Calculated properties

compound & system & theory & remark & result \\
\hline
a-InGaO (In:Ga = 1:5) & O atom (bonded to 1 In and 2 Ga; 2.64 Å from the defect) at an O vacancy with one H 2.8 Å away (charge -1; as H on metal; the missing O was bonded to 3 Ga; the metals nearest to the vacant site are Ga at 1.5 Å, Ga at 1.7 Å, Ga at 2.2 Å, Ga at 3.2 Å and Ga at 3.3 Å) & r2SCAN & not checked against measurements; a learned potential made the glass; metals trap two of the electrons, and in HSE06 such forms are almost never as stable as charge +1; without the cell's charged background, about 0.2 eV higher per unit of positive charge; with the core hole its sign may differ & O 1s XPS binding energy shift (initial-state approximation) referenced to the mean of all O sites in the defect-free film 0.01 eV; initial-state contribution to the O 1s binding energy shift, referenced to the same atom with no defect present -0.27 eV \\
amorphous Ga-Zn oxide (Ga:Zn = 1:2) & O atom (neighbours Ga at 1.86 Å (which has 4 O), Zn at 2.01 Å (3 O), Zn at 2.05 Å (4 O), Zn at 2.15 Å (4 O); 2.57 Å from the defect) at an O vacancy with one H 3.9 Å away (charge -1; as H on metal; the missing O was bonded to 1 Ga and 3 Zn; the metals nearest to the vacant site are Zn at 1.5 Å, Zn at 1.6 Å, Zn at 1.8 Å, Zn at 2.0 Å and Zn at 3.3 Å) & r2SCAN & not checked against measurements; a learned potential made the glass; metals trap two of the electrons, and in HSE06 such forms are almost never as stable as charge +1; without the cell's charged background, about 0.2 eV higher per unit of positive charge; with the core hole its sign may differ & O 1s XPS binding energy shift (initial-state approximation) referenced to the mean of all O sites in the defect-free film 0.38 eV; initial-state contribution to the O 1s binding energy shift, referenced to the same atom with no defect present 0.63 eV \\
amorphous indium gallium zinc oxide with an atomic ratio of In:Ga:Zn = 2:1:3 & O atom (bonded to 1 In, 1 Ga and 1 Zn; to 2 In, 1 Ga and 1 Zn without the defect; 2.98 Å from the defect) at an O vacancy (charge +2; the missing O was bonded to 2 In and 1 Zn; nearest metals Zn at 2.4 Å, Zn at 2.6 Å, In at 2.7 Å, In at 3.0 Å and In at 3.1 Å) & r2SCAN & not checked against measurements; a learned potential made the glass; without the cell's charged background, about 0.2 eV higher per unit of positive charge; with the core hole its sign may differ & O 1s XPS binding energy shift (initial-state approximation) referenced to the mean of all O sites in the defect-free film -0.18 eV; initial-state contribution to the O 1s binding energy shift, referenced to the same atom with no defect present -0.23 eV \\
amorphous indium gallium zinc oxide with an atomic ratio of In:Ga:Zn = 1:2:1 & O atom (bonded to 1 In and 2 Ga; 2.74 Å from the defect) at an O vacancy (charge 0; the missing O was bonded to 2 In, 1 Ga and 1 Zn; nearest metals Zn at 1.7 Å, In at 2.1 Å, In at 2.1 Å, Ga at 2.5 Å and In at 3.3 Å) & r2SCAN & not checked against measurements; a learned potential made the glass; with the core hole its sign may differ & O 1s XPS binding energy shift (initial-state approximation) referenced to the mean of all O sites in the defect-free film 0.37 eV; initial-state contribution to the O 1s binding energy shift, referenced to the same atom with no defect present 0.29 eV \\
amorphous indium gallium zinc oxide with an atomic ratio of In:Ga:Zn = 4:1:1 & O atom (bonded to 2 In and 1 Zn; to 3 In and 1 Zn without the defect; 1.77 Å from the defect) at interstitial H (charge +1; as a hydroxyl; nearest metals Ga at 2.7 Å, In at 2.7 Å, In at 2.8 Å, In at 2.9 Å and In at 3.0 Å) & r2SCAN & not checked against measurements; a learned potential made the glass; includes a lasting rearrangement of the glass; without the cell's charged background, about 0.2 eV higher per unit of positive charge; with the core hole its sign may differ & O 1s XPS binding energy shift (initial-state approximation) referenced to the mean of all O sites in the defect-free film 0.14 eV; initial-state contribution to the O 1s binding energy shift, referenced to the same atom with no defect present -0.48 eV \\
a-InZnO (In:Zn = 1:5) & O atom (neighbours Zn at 1.93 Å (which has 4 O), Zn at 2.04 Å (4 O), Zn at 2.07 Å (4 O), In at 2.18 Å (5 O)), quenched, defect-free, sample ID 3 & r2SCAN & not checked against measurements; a learned potential made the glass & O 1s XPS binding energy shift (initial-state approximation) referenced to the mean of all O sites in the defect-free film -0.34 eV \\
a-In$_{2}$O$_{3}$ & O atom (bonded to 4 In; 2.68 Å from the defect) at an O vacancy (charge +2; the missing O was bonded to 4 In; nearest metals In at 2.4 Å, In at 2.4 Å, In at 2.4 Å, In at 2.5 Å and In at 3.1 Å) & r2SCAN & not checked against measurements; a learned potential made the glass; without the cell's charged background, about 0.2 eV higher per unit of positive charge; with the core hole its sign may differ & O 1s XPS binding energy shift (initial-state approximation) referenced to the mean of all O sites in the defect-free film 0.23 eV; initial-state contribution to the O 1s binding energy shift, referenced to the same atom with no defect present 0.22 eV \\
a-InGaO (In:Ga = 1:2) & O atom (bonded to 1 In and 3 Ga; 3.48 Å from the defect) at interstitial H (charge +1; as a hydroxyl; nearest metals Ga at 2.3 Å, Ga at 2.5 Å, Ga at 2.6 Å, In at 2.8 Å and In at 2.9 Å) & r2SCAN & not checked against measurements; a learned potential made the glass; without the cell's charged background, about 0.2 eV higher per unit of positive charge; with the core hole its sign may differ & O 1s XPS binding energy shift (initial-state approximation) referenced to the mean of all O sites in the defect-free film 0.11 eV; initial-state contribution to the O 1s binding energy shift, referenced to the same atom with no defect present 0.12 eV \\
a-InGaO (In:Ga = 1:1) & O atom (bonded to 2 In and 2 Ga; 3.54 Å from the defect) at interstitial H (charge -1; as a hydroxyl; nearest metals Ga at 2.4 Å, Ga at 2.6 Å, Ga at 2.6 Å, In at 2.7 Å and In at 3.4 Å) & r2SCAN & not checked against measurements; a learned potential made the glass; metals trap two of the electrons, and in HSE06 such forms are almost never as stable as charge +1; without the cell's charged background, about 0.2 eV higher per unit of positive charge; with the core hole its sign may differ & O 1s XPS binding energy shift (initial-state approximation) referenced to the mean of all O sites in the defect-free film 0.24 eV; initial-state contribution to the O 1s binding energy shift, referenced to the same atom with no defect present 0.07 eV \\
amorphous In-Ga oxide (In:Ga = 3:1) & O atom (bonded to 2 In and 1 Ga; 3.63 Å from the defect) at an O vacancy holding two H (charge 0; as two H on metals; the missing O was bonded to 3 In and 1 Ga; nearest metals Ga at 2.1 Å, In at 2.2 Å, In at 2.2 Å, In at 2.3 Å and In at 3.6 Å) & r2SCAN & not checked against measurements; a learned potential made the glass; with the core hole its sign may differ & O 1s XPS binding energy shift (initial-state approximation) referenced to the mean of all O sites in the defect-free film -0.11 eV; initial-state contribution to the O 1s binding energy shift, referenced to the same atom with no defect present 0.00 eV \\
amorphous In-Ga-Zn oxide (In:Ga:Zn = 1:4:1) & O atom (bonded to 2 In and 2 Ga; to 1 In and 2 Ga without the defect; 2.99 Å from the defect) at interstitial H (charge -1; as a hydroxyl; nearest metals Ga at 2.4 Å, Ga at 2.7 Å, In at 2.8 Å, In at 3.0 Å and Ga at 3.1 Å) & r2SCAN & not checked against measurements; a learned potential made the glass; metals trap two of the electrons, and in HSE06 such forms are almost never as stable as charge +1; without the cell's charged background, about 0.2 eV higher per unit of positive charge; with the core hole its sign may differ & O 1s XPS binding energy shift (initial-state approximation) referenced to the mean of all O sites in the defect-free film -0.20 eV; initial-state contribution to the O 1s binding energy shift, referenced to the same atom with no defect present 0.11 eV \\
a-InZnO (In:Zn = 1:1) & O atom (neighbours Zn at 1.93 Å (which has 4 O), Zn at 2.04 Å (4 O), In at 2.21 Å (5 O), In at 2.47 Å (6 O); 2.46 Å from the defect) at an O vacancy (charge 0; the missing O was bonded to 2 In and 2 Zn; nearest metals Zn at 1.7 Å, In at 1.8 Å, In at 2.1 Å, Zn at 2.3 Å and Zn at 3.0 Å) & r2SCAN & not checked against measurements; a learned potential made the glass; with the core hole its sign may differ & O 1s XPS binding energy shift (initial-state approximation) referenced to the mean of all O sites in the defect-free film 0.38 eV; initial-state contribution to the O 1s binding energy shift, referenced to the same atom with no defect present 0.39 eV \\
amorphous indium gallium zinc oxide with an atomic ratio of In:Ga:Zn = 1:1:2 & O atom (bonded to 1 In and 2 Zn; 3.25 Å from the defect) at an O vacancy (charge 0; the missing O was bonded to 1 In, 1 Ga and 2 Zn; nearest metals Zn at 1.8 Å, In at 1.9 Å, Zn at 1.9 Å, Ga at 2.5 Å and Zn at 3.4 Å) & r2SCAN & not checked against measurements; a learned potential made the glass; with the core hole its sign may differ & O 1s XPS binding energy shift (initial-state approximation) referenced to the mean of all O sites in the defect-free film -0.68 eV; initial-state contribution to the O 1s binding energy shift, referenced to the same atom with no defect present 0.07 eV \\
amorphous Ga-Zn oxide (Ga:Zn = 1:1) & O atom (bonded to 3 Ga; 2.92 Å from the defect) at interstitial H (charge -1; as a hydroxyl; nearest metals Zn at 2.4 Å, Ga at 2.5 Å, Ga at 2.6 Å, Zn at 2.6 Å and Ga at 2.9 Å) & r2SCAN & not checked against measurements; a learned potential made the glass; metals trap two of the electrons; without the cell's charged background, about 0.2 eV higher per unit of positive charge; with the core hole its sign may differ & O 1s XPS binding energy shift (initial-state approximation) referenced to the mean of all O sites in the defect-free film -0.02 eV; initial-state contribution to the O 1s binding energy shift, referenced to the same atom with no defect present -0.16 eV \\
a-InZnO (In:Zn = 2:1) & O atom (bonded to 4 In; 3.53 Å from the defect) (the lower in shift of 2 such) at interstitial H (charge +1; as a hydroxyl; nearest metals In at 2.6 Å, In at 2.7 Å, In at 2.8 Å, In at 2.9 Å and In at 3.0 Å) & r2SCAN & not checked against measurements; a learned potential made the glass; without the cell's charged background, about 0.2 eV higher per unit of positive charge; with the core hole its sign may differ & O 1s XPS binding energy shift (initial-state approximation) referenced to the mean of all O sites in the defect-free film -0.35 eV; initial-state contribution to the O 1s binding energy shift, referenced to the same atom with no defect present -0.13 eV \\
amorphous In-Zn oxide (In:Zn = 1:3) & O atom (neighbours Zn at 1.81 Å (which has 3 O), Zn at 1.88 Å (4 O), Zn at 2.06 Å (4 O), Zn at 2.07 Å (4 O); 2.76 Å from the defect) at an O vacancy (charge +2; the missing O was bonded to 1 In and 3 Zn; nearest metals Zn at 2.4 Å, In at 2.4 Å, Zn at 2.5 Å, Zn at 2.7 Å and Zn at 2.9 Å) & r2SCAN & not checked against measurements; a learned potential made the glass; without the cell's charged background, about 0.2 eV higher per unit of positive charge; with the core hole its sign may differ & O 1s XPS binding energy shift (initial-state approximation) referenced to the mean of all O sites in the defect-free film 0.52 eV; initial-state contribution to the O 1s binding energy shift, referenced to the same atom with no defect present 0.73 eV \\
amorphous indium gallium zinc oxide with an atomic ratio of In:Ga:Zn = 5:1:6 & O atom (bonded to 1 In, 1 Ga and 2 Zn; 2.30 Å from the defect) at interstitial H (charge -1; as a hydroxyl; nearest metals Zn at 2.4 Å, Zn at 2.4 Å, Zn at 2.4 Å, Ga at 2.6 Å and In at 2.7 Å) & r2SCAN & not checked against measurements; a learned potential made the glass; it may ionize in a larger cell; metals trap two of the electrons, and in HSE06 such forms are almost never as stable as charge +1; includes a lasting rearrangement of the glass; without the cell's charged background, about 0.2 eV higher per unit of positive charge; with the core hole its sign may differ & O 1s XPS binding energy shift (initial-state approximation) referenced to the mean of all O sites in the defect-free film -0.65 eV; initial-state contribution to the O 1s binding energy shift, referenced to the same atom with no defect present -0.52 eV \\
amorphous Ga2O3 & O atom (neighbours Ga at 1.83 Å (which has 5 O), Ga at 1.92 Å (5 O), Ga at 1.96 Å (5 O); 2.17 Å from the defect) at an O vacancy holding one H (charge +1; as H on metal; the missing O was bonded to 3 Ga; nearest metals Ga at 1.6 Å, Ga at 2.8 Å, Ga at 3.0 Å, Ga at 3.1 Å and Ga at 3.3 Å) & r2SCAN & not checked against measurements; a learned potential made the glass; without the cell's charged background, about 0.2 eV higher per unit of positive charge; with the core hole its sign may differ & O 1s XPS binding energy shift (initial-state approximation) referenced to the mean of all O sites in the defect-free film 0.61 eV; initial-state contribution to the O 1s binding energy shift, referenced to the same atom with no defect present 0.80 eV \\
amorphous indium gallium zinc oxide with an atomic ratio of In:Ga:Zn = 1:1:4 & O atom (bonded to 2 In and 2 Zn; 3.29 Å from the defect) at an O vacancy with one H 4.2 Å away (charge -1; as H on metal; the missing O was bonded to 1 In and 3 Zn; the metals nearest to the vacant site are Ga at 1.5 Å, In at 1.8 Å, Zn at 2.5 Å, Zn at 2.6 Å and Zn at 3.3 Å) & r2SCAN & not checked against measurements; a learned potential made the glass; metals trap two of the electrons, and in HSE06 such forms are almost never as stable as charge +1; without the cell's charged background, about 0.2 eV higher per unit of positive charge; with the core hole its sign may differ & O 1s XPS binding energy shift (initial-state approximation) referenced to the mean of all O sites in the defect-free film -0.12 eV; initial-state contribution to the O 1s binding energy shift, referenced to the same atom with no defect present -0.15 eV \\
a-GaZnO (Ga:Zn = 2:1) & O atom (bonded to 2 Ga and 1 Zn; 2.92 Å from the defect) at an O vacancy (charge 0; the missing O was bonded to 3 Ga; nearest metals Ga at 1.6 Å, Ga at 1.7 Å, Zn at 3.4 Å, Zn at 3.4 Å and Ga at 3.5 Å) & r2SCAN & not checked against measurements; a learned potential made the glass; includes a lasting rearrangement of the glass; with the core hole its sign may differ & O 1s XPS binding energy shift (initial-state approximation) referenced to the mean of all O sites in the defect-free film -0.24 eV; initial-state contribution to the O 1s binding energy shift, referenced to the same atom with no defect present -0.01 eV \\
amorphous In-Ga-Zn oxide (In:Ga:Zn = 3:1:1) & O atom (bonded to 1 In, 1 Ga and 1 Zn; 3.83 Å from the defect) at an O vacancy holding two H (charge +2; as one H on metal and a hydroxyl; the missing O was bonded to 2 In and 1 Ga; nearest metals Ga at 1.7 Å, In at 2.3 Å, In at 2.9 Å, In at 3.3 Å and Zn at 3.4 Å) & r2SCAN & not checked against measurements; a learned potential made the glass; includes a lasting rearrangement of the glass; without the cell's charged background, about 0.2 eV higher per unit of positive charge; with the core hole its sign may differ & O 1s XPS binding energy shift (initial-state approximation) referenced to the mean of all O sites in the defect-free film 0.18 eV; initial-state contribution to the O 1s binding energy shift, referenced to the same atom with no defect present 0.17 eV \\
amorphous In-Ga-Zn oxide (In:Ga:Zn = 1:3:6) & O atom (bonded to 1 Ga and 2 Zn; 3.59 Å from the defect) at an O vacancy holding two H (charge +2; as one H on metal and a hydroxyl; the missing O was bonded to 3 In and 1 Zn; nearest metals In at 2.2 Å, In at 2.4 Å, Zn at 2.5 Å, In at 3.1 Å and In at 3.2 Å) & r2SCAN & not checked against measurements; a learned potential made the glass; without the cell's charged background, about 0.2 eV higher per unit of positive charge; with the core hole its sign may differ & O 1s XPS binding energy shift (initial-state approximation) referenced to the mean of all O sites in the defect-free film -0.16 eV; initial-state contribution to the O 1s binding energy shift, referenced to the same atom with no defect present 0.22 eV \\
a-InGaO (In:Ga = 2:1) & O atom (bonded to 2 In and 1 Ga; 3.71 Å from the defect) at interstitial H (charge -1; as a hydroxyl; nearest metals Ga at 2.4 Å, In at 2.5 Å, In at 2.7 Å, In at 2.7 Å and In at 2.8 Å) & r2SCAN & not checked against measurements; a learned potential made the glass; metals trap two of the electrons, and in HSE06 such forms are almost never as stable as charge +1; without the cell's charged background, about 0.2 eV higher per unit of positive charge; with the core hole its sign may differ & O 1s XPS binding energy shift (initial-state approximation) referenced to the mean of all O sites in the defect-free film -0.25 eV; initial-state contribution to the O 1s binding energy shift, referenced to the same atom with no defect present 0.05 eV \\
a-InZnO (In:Zn = 1:2) & O atom (bonded to 1 In and 3 Zn; 3.51 Å from the defect) at interstitial H (charge -1; as a hydroxyl; nearest metals Zn at 2.2 Å, Zn at 2.5 Å, Zn at 2.6 Å, In at 2.8 Å and In at 2.9 Å) & r2SCAN & not checked against measurements; a learned potential made the glass; it may ionize in a larger cell; metals trap two of the electrons, and in HSE06 such forms are almost never as stable as charge +1; without the cell's charged background, about 0.2 eV higher per unit of positive charge; with the core hole its sign may differ & O 1s XPS binding energy shift (initial-state approximation) referenced to the mean of all O sites in the defect-free film -0.07 eV; initial-state contribution to the O 1s binding energy shift, referenced to the same atom with no defect present 0.07 eV \\